- the second intermediate in the aqueous cleavage of the Si-O bond of Si(OSiH3)2(OCH3)-OSiH3 (a cluster model of SiO2) by HF, 3 further explicit waters, etchant at 1 mol/L, associative path; at this point: adduct: B3LYP-D4/C-PCM Si-O distance (bond to the leaving group) 1.966 Å, Si-F distance (new bond) 1.680 Å, angle between the new bond and the bond to the leaving group 177 degrees
- gaseous InCl2I, name: dichloroiodoindium: binary-encounter-Bethe (BEB) theory on Hartree-Fock orbitals with an ωB97M-V threshold (remark: not checked against measurements) electron-impact ionization rate coefficient (Maxwellian electrons, kT = 2 eV) 3.7e-16 m³/s, electron-impact ionization rate coefficient (Maxwellian electrons, kT = 3 eV) 3.3e-15 m³/s, electron-impact ionization rate coefficient (Maxwellian electrons, kT = 5 eV) 2.2e-14 m³/s, electron-impact ionization rate coefficient (Maxwellian electrons, kT = 10 eV) 1.1e-13 m³/s
- dissociative attachment process e + ReI2 → I + ReI⁻ in the gas phase: r²SCAN-D4//ωB97X-D3(BJ) (remark: not checked against measurements) thermochemical threshold energy at 0 K 1.80 eV
- adsorbed CH2C(O)CHCC on Co(0001): RPBE//rev-vdW-DF2 (remark: the same calculation in rev-vdW-DF2 missed its lab check) formation energy (against CH4(g), H2O(g) and H2(g)) 8.32 eV
- H/Si(110) (H-capped everywhere but the reacting site), band of the bend of SiH bonded to three Si (mixed with the wag of PH2 bonded to Si; 7 modes per cell) at the reacting site after the step PH3(g) → PH2* + H* (at two bonded surface atoms (bare Si and bare Si)), 1.3 nm² per periodic cell: r²SCAN+rVV10 (remark: not checked against measurements; this method's intensities are noisy on Si and Ge, and weak ones by twofold or more; the product may have lower forms) infrared intensity (per cell, field normal to the surface) 6.7 km/mol
- reaction [Pb(NH3)4(H2O)]²⁺ + NH3 ⇌ [Pb(NH3)5]²⁺ + H2O in aqueous solution: DLPNO-CCSD(T)/CBS//B3LYP-D4 plus ωB97M-V/SMD solvation with no outer waters (remark: the same calculation in ωB97M-V/SMD missed its lab check; the method's mean absolute error on like measurements is 9.5 log units) log10 of the binding constant at 25 °C -0.3
- amorphous SiO2 with 4.1 OH per nm², etch step (*O)3Si(OH) + HF(g) + HF(g) → (*O)2SiF(OH) + *OH + HF(g) (HF breaking the Si-O back bond, with a second HF as the proton's relay), at a site where one Si atom starts bonded to O at 1.60, O at 1.63, O at 1.64, O at 1.64 Å, 1.45 nm² cell: HSE06-D3(BJ)//r²SCAN+rVV10 (remark: not checked against measurements; a better way to the gas may need less; one patch of a glass that a learned potential made; one site of one small amorphous model; the surface is metastable, as it has a lower form) desorption energy of the gaseous product 0.22 eV
- beta-Si3N4 (space group P63/m), O migration by the vacancy mechanism, path: the lowest for long-range travel along one line, on N's site, paired with a vacancy of N, charge +2: r2SCAN (remark: the pair may not be bound; not checked against measurements) migration barrier 4.82 eV
- hexagonal AlN (layered, basal planes fixed flat) with 18.8% Ca cation-site occupancy and a compensating N-site vacancy fraction of 6.25%, fully relaxed, single Al39Ca9N45 SQS: PBEsol (remark: not checked against measurements) energy relative to the wurtzite phase 145.7 meV per formula unit
- polar o-HfO2 with 6.25% of the cations replaced by Al and 1.56% of the O sites left vacant as compensation, lattice-matched to the polar phase's (001) plane under -1% biaxial strain, own minimum-energy orientation, cation disorder from a single Hf30Al2O63 SQS: r2SCAN (remark: not checked against measurements) shortest edge of the pseudocubic cell 4.960 Å, middle edge of the pseudocubic cell 5.076 Å, longest edge of the pseudocubic cell 5.191 Å
- freestanding ZrO2 membrane with (-101) faces and 8 cation layers, derived from the monoclinic P21/c polymorph, with 1 × (2 N in place of 3 O) per side per cell, in-plane cell area 35 Å²: LDA on r²SCAN+rVV10 geometries (remark: not checked against measurements) surface energy (mean of both faces, relative to the crystal and free NH3 and H2O at 0 K) 3.59 J/m2, energy relative to the bulk monoclinic (P21/c) phase and free NH3 and H2O at 0 K 989.7 meV per cation, energy change from the bare film (per 3 O replaced by 2 N, taking up NH3 and giving off H2O, negative if favorable) 4.568 eV, magnitude of the difference between its faces' vacuum levels 0.01 eV
- free pair of neutral copper and ruthenium atoms, different orbitals for different spins, lowest state found: scalar-relativistic r²SCAN expectation value of S² (0.3 Å apart) 0.76, expectation value of S² (0.35 Å apart) 0.76, expectation value of S² (0.4 Å apart) 0.76, expectation value of S² (0.45 Å apart) 0.76, expectation value of S² (0.5 Å apart) 0.76, expectation value of S² (0.6 Å apart) 0.76
- gas-phase reaction RhCp(cod) + NH3 → Rh(NH2)(cod) + CpH, cod: 1,5-cyclooctadiene: transition-state theory on ωB97M(2)//PBE0-D3(BJ) (remark: not checked against measurements; the saddle lies below the separated products; the barrier from the reactants' complex may be much higher) log10 of the rate per molecule in s⁻¹ under 100 Pa of the co-reactant (200 °C) -17.5, log10 of the rate per molecule in s⁻¹ under 100 Pa of the co-reactant (300 °C) -13.4, log10 of the rate per molecule in s⁻¹ under 100 Pa of the co-reactant (400 °C) -11.1
- zinc-blende SiGe, P_Ge–F_i complex, ordered alloy, lowest-energy configuration for each charge state: r2SCAN (remark: not checked against measurements) relaxation volume (charge 0) 2.8 Å³, slope of the formation energy with tensile biaxial strain in the (001) plane (charge 0) -19 meV/%, slope of the formation energy with tensile strain under uniaxial stress along [110] (charge 0, minimum over orientations) -10 meV/%, slope of the formation energy with tensile strain under uniaxial stress along [110] (charge 0, maximum over orientations) -9 meV/%
- 4H-SiC, Ti_C, 4H, C(h) site, q = +2, Ti off-site in an interstitial-vacancy-like geometry, no phonon-carrier scattering, n_def = 1e20 cm⁻³, isotropic average: HSE06 (partly with r²SCAN force constants) + T-matrix and Boltzmann transport (remark: the same calculation in r2SCAN missed its lab check on dopants that give free carriers; the defect's scattering is probably a little low; from a small supercell, whose images affect the defect strongly) reduction of the lattice thermal conductivity at 300 K 65 %, added thermal resistivity at 300 K 3.9 m K/kW
- bare α-Al2O3(0001), O atom (bonded to C, and to Al of the surface) of intact adsorbed EtCOOH, coverage 0.73 per nm²: PBEsol ΔSCF on r²SCAN+rVV10 geometries (remark: not checked against measurements; at best metastable, as a reacted form is lower; less sure, as electrons probably drifted into a level that the hole pulls down) core-level O 1s binding-energy shift (relative to O bonded to C in gaseous EtCOOH) 1.24 eV